Computed values

PBE0-D3(BJ) run on the gas-phase reaction In(iPrCp) → In + iPrCp (remark: not checked against measurements; spin-orbit coupling is treated only roughly) finished: bond strength as the dissociation enthalpy at T = 298 K = 292.5 kJ mol⁻¹, reaction entropy at a temperature of 298 K and a pressure of 1 bar = 136 J/(mol K)
ωB97M(2)//PBE0-D3(BJ) run on gas-phase reaction GeHBr3 → GeHBr2 + Br finished: bond strength as the dissociation enthalpy at T = 298 K = 323.1 kJ mol⁻¹
ωB97M-V//PBE0-D3(BJ) run on gas-phase reaction Hf(MeCp)Et3 → Hf(MeCp)Et2 + Et (remark: not checked against measurements) finished: bond strength as the dissociation enthalpy at T = 298 K = 310.0 kJ mol⁻¹, Gibbs energy change on reaction at 298 K and 1 bar = 254 kJ mol⁻¹, Gibbs energy change on reaction at 500 K and 1 bar = 215 kJ mol⁻¹, Gibbs energy change on reaction at 700 K and 1 bar = 175 kJ mol⁻¹
ωB97M(2)//PBE0-D3(BJ) run on gas-phase reaction InMe2Br → InMe2 + Br (remark: not checked against measurements) finished: bond strength as the dissociation enthalpy at T = 298 K = 372.4 kJ mol⁻¹
ωB97M(2)//PBE0-D3(BJ) run on gas-phase reaction HfCl3(NMe2) → HfCl3 + NMe2 (remark: not checked against measurements) finished: bond strength as the dissociation enthalpy at T = 298 K = 410.3 kJ mol⁻¹
PBE0-D3(BJ) run on the gas-phase reaction Sn(NMe2) → Sn + NMe2 (remark: not checked against measurements; spin-orbit coupling is treated only roughly) finished: bond strength as the dissociation enthalpy at T = 298 K = 226.3 kJ mol⁻¹, reaction entropy at a temperature of 298 K and a pressure of 1 bar = 123 J/(mol K)
ωB97M(2)//PBE0-D3(BJ) run on gas-phase reaction Ni(CO)3(thf) → Ni(CO)2(thf) + CO, thf: tetrahydrofuran (remark: this method missed its lab check) finished: bond strength as the dissociation enthalpy at T = 298 K = 128.4 kJ mol⁻¹
PBE0-D3(BJ) run on gas-phase reaction WF2(OH)4 → WF2(OH)3 + OH (remark: not checked against measurements) finished: bond strength as the dissociation enthalpy at T = 298 K = 345.8 kJ mol⁻¹, reaction entropy at a temperature of 298 K and a pressure of 1 bar = 161 J/(mol K)
r²SCAN-D4//PBE0-D3(BJ) run on gas-phase reaction Rh(thd)(C2H4)2 → Rh(thd)(C2H4) + C2H4, thd: 2,2,6,6-tetramethyl-3,5-heptanedionato (remark: not checked against measurements) finished: bond strength as the dissociation enthalpy at T = 298 K = 190.7 kJ mol⁻¹
ωB97M(2)//PBE0-D3(BJ) run on gas-phase reaction SOCl2 → SOCl + Cl (remark: not checked against measurements) finished: bond strength as the dissociation enthalpy at T = 298 K = 210.0 kJ mol⁻¹
CCSD(T)//PBE0-D3(BJ) run on gas-phase reaction HfCl4(CO) → HfCl4 + CO (remark: not checked against measurements) finished: bond strength as the dissociation enthalpy at T = 298 K = 19.5 kJ mol⁻¹
PBE0-D3(BJ) run on gas-phase reaction AlMe2(OiPr) → AlMe2 + OiPr (remark: not checked against measurements) finished: bond strength as the dissociation enthalpy at T = 298 K = 465.8 kJ mol⁻¹, reaction entropy at a temperature of 298 K and a pressure of 1 bar = 172 J/(mol K)
PBE0-D3(BJ) run on gas-phase reaction ZrCl3(Me-amd) → ZrCl2(Me-amd) + Cl, Me-amd: N,N'-dimethylacetamidinato (remark: not checked against measurements) finished: bond strength as the dissociation enthalpy at T = 298 K = 455.8 kJ mol⁻¹, reaction entropy at a temperature of 298 K and a pressure of 1 bar = 122 J/(mol K)
r²SCAN-D4//PBE0-D3(BJ) run on gas-phase reaction TiCl4(thf) → TiCl4 + THF, thf: tetrahydrofuran (remark: not checked against measurements) finished: bond strength as the dissociation enthalpy at T = 298 K = 53.4 kJ mol⁻¹
ωB97M(2)//PBE0-D3(BJ) run on gas-phase reaction Sn(iBu)4 → Sn(iBu)3 + iBu finished: bond strength as the dissociation enthalpy at T = 298 K = 289.7 kJ mol⁻¹
PBE0-D3(BJ) run on gas-phase reaction VBr → V + Br (remark: a ground state's spin is unsure) finished: bond strength as the dissociation enthalpy at T = 298 K = 398.2 kJ mol⁻¹, reaction entropy at a temperature of 298 K and a pressure of 1 bar = 91 J/(mol K)
CCSD(T)//PBE0-D3(BJ) run on gas-phase reaction TiF(OH)3 → TiF(OH)2 + OH (remark: not checked against measurements) finished: bond strength as the dissociation enthalpy at T = 298 K = 441.9 kJ mol⁻¹
PBE0-D3(BJ) run on gas-phase reaction ReCl5 → ReCl4 + Cl (remark: a ground state's spin is unsure) finished: bond strength as the dissociation enthalpy at T = 298 K = 263.7 kJ mol⁻¹, reaction entropy at a temperature of 298 K and a pressure of 1 bar = 148 J/(mol K)
PBE0-D3(BJ) run on gas-phase reaction CH2Cl2 → CHCl2 + H finished: bond strength as the dissociation enthalpy at T = 298 K = 382.1 kJ mol⁻¹, reaction entropy at a temperature of 298 K and a pressure of 1 bar = 121 J/(mol K)
ωB97M-V//PBE0-D3(BJ) run on gas-phase reaction IrCp(C2H4)2 → Ir(C2H4)2 + Cp (remark: not checked against measurements) finished: bond strength as the dissociation enthalpy at T = 298 K = 352.7 kJ mol⁻¹, Gibbs energy change on reaction at 298 K and 1 bar = 292 kJ mol⁻¹, Gibbs energy change on reaction at 500 K and 1 bar = 251 kJ mol⁻¹, Gibbs energy change on reaction at 700 K and 1 bar = 209 kJ mol⁻¹
ωB97M(2)//PBE0-D3(BJ) run on gas-phase reaction SeMe(vinyl) → SeMe + vinyl (remark: not checked against measurements) finished: bond strength as the dissociation enthalpy at T = 298 K = 314.0 kJ mol⁻¹
ωB97M-V//PBE0-D3(BJ) run on gas-phase reaction Hf(tBu)4 → Hf(tBu)3 + tBu (remark: not checked against measurements; the functionals disagree widely) finished: bond strength as the dissociation enthalpy at T = 298 K = 303.8 kJ mol⁻¹, Gibbs energy change on reaction at 298 K and 1 bar = 231 kJ mol⁻¹, Gibbs energy change on reaction at 500 K and 1 bar = 183 kJ mol⁻¹, Gibbs energy change on reaction at 700 K and 1 bar = 138 kJ mol⁻¹
ωB97M-V//PBE0-D3(BJ) run on gas-phase reaction SiH3 → SiH2 + H finished: bond strength as the dissociation enthalpy at T = 298 K = 280.2 kJ mol⁻¹, Gibbs energy change on reaction at 298 K and 1 bar = 249 kJ mol⁻¹, Gibbs energy change on reaction at 500 K and 1 bar = 227 kJ mol⁻¹, Gibbs energy change on reaction at 700 K and 1 bar = 204 kJ mol⁻¹
ωB97M-V//PBE0-D3(BJ) run on gas-phase reaction BiH2(NHtBu) → BiH2 + NHtBu (remark: not checked against measurements) finished: bond strength as the dissociation enthalpy at T = 298 K = 187.1 kJ mol⁻¹, Gibbs energy change on reaction at 298 K and 1 bar = 135 kJ mol⁻¹, Gibbs energy change on reaction at 500 K and 1 bar = 100 kJ mol⁻¹, Gibbs energy change on reaction at 700 K and 1 bar = 65 kJ mol⁻¹
r²SCAN-D4//PBE0-D3(BJ) run on gas-phase reaction TaOF3 → TaOF2 + F finished: bond strength as the dissociation enthalpy at T = 298 K = 632.0 kJ mol⁻¹
PBE0-D3(BJ) run on gas-phase reaction GaF3(NCMe) → GaF3 + MeCN, NCMe: acetonitrile (remark: this method missed its lab check) finished: bond strength as the dissociation enthalpy at T = 298 K = 110.2 kJ mol⁻¹, reaction entropy at a temperature of 298 K and a pressure of 1 bar = 131 J/(mol K)
ωB97M-V//PBE0-D3(BJ) run on gas-phase reaction YBr → Y + Br (remark: not checked against measurements) finished: bond strength as the dissociation enthalpy at T = 298 K = 430.8 kJ mol⁻¹, Gibbs energy change on reaction at 298 K and 1 bar = 402 kJ mol⁻¹, Gibbs energy change on reaction at 500 K and 1 bar = 381 kJ mol⁻¹, Gibbs energy change on reaction at 700 K and 1 bar = 360 kJ mol⁻¹
ωB97M(2)//PBE0-D3(BJ) run on gas-phase reaction SbMe2(OSiMe3) → SbMe2 + OSiMe3 (remark: not checked against measurements) finished: bond strength as the dissociation enthalpy at T = 298 K = 371.5 kJ mol⁻¹
PBE0-D3(BJ) run on gas-phase reaction GaCl2 → GaCl + Cl (remark: not checked against measurements) finished: bond strength as the dissociation enthalpy at T = 298 K = 205.9 kJ mol⁻¹, reaction entropy at a temperature of 298 K and a pressure of 1 bar = 103 J/(mol K)
ωB97M-V//PBE0-D3(BJ) run on the gas-phase reaction GaMe(NMe2)2 → Ga(NMe2)2 + Me (remark: not checked against measurements) finished: bond strength as the dissociation enthalpy at T = 298 K = 324.6 kJ mol⁻¹, Gibbs energy change on reaction at 298 K and 1 bar = 279 kJ mol⁻¹, Gibbs energy change on reaction at 500 K and 1 bar = 247 kJ mol⁻¹, Gibbs energy change on reaction at 700 K and 1 bar = 216 kJ mol⁻¹
r²SCAN-D4//PBE0-D3(BJ) run on gas-phase reaction Zr(NMe2)3(hfac) → Zr(NMe2)3 + hfac, hfac: hexafluoroacetylacetonato (remark: not checked against measurements) finished: bond strength as the dissociation enthalpy at T = 298 K = 520.4 kJ mol⁻¹
CCSD(T)//PBE0-D3(BJ) run on the gas-phase reaction Zr(MeCp)2Me(OMe) → Zr(MeCp)Me(OMe) + MeCp (remark: not checked against measurements) finished: bond strength as the dissociation enthalpy at T = 298 K = 395.8 kJ mol⁻¹